Calculated properties

rev-vdW-DF2 predicts that substitutional W at a top-layer Si site of the Si/Ti-terminated TiSi(210) surface (axis convention b < c < a) has a signed vertical distance of W above the clean slab's top atoms of 0.26 Å, a W displacement from the ideal lattice site of 0.26 Å, a shortest d(W–Ti) of 2.48 Å, a shortest d(W–Si) of 2.52 Å, a W Bader charge of -1.01 e and a maximum atomic displacement d_max in the host of 0.19 Å.

rev-vdW-DF2 gives tungsten replacing one silicon atom 2.8 Å beneath the C54-phase TiSi2(131) surface terminated by silicon and titanium (axes chosen so that a < b < c) a signed vertical distance of W above the clean slab's top atoms of -2.98 Å, a W displacement from the ideal lattice site of 0.26 Å, a shortest d(W–Si) of 2.59 Å, a shortest d(W–Ti) of 2.60 Å, a W Bader charge of -0.30 e and a maximum atomic displacement d_max in the host of 0.19 Å.